single boron atom on the (0001) face of cobalt
functional: transition-state theory on RPBE
remark: the same calculation in r2SCAN+rVV10 missed its lab check on barriers
site-to-site jump frequency per path along the easiest direction at 25 °C: 5.1e+10 s⁻¹
site-to-site jump frequency per path along the easiest direction at 100 °C: 1.4e+11 s⁻¹

lone Au adatom on the bare (010) face of NiSi (space group No. 62 in the Pnma setting, b shortest)
functional: transition-state theory on r²SCAN+rVV10
remark: this method missed its lab check on barriers; the thin slab distorts; the surface is metastable, as it has a lower form; only a scale, as the barrier is under 3 kT
site-to-site jump frequency per path along the easiest direction at 400 °C: 1e+11 s⁻¹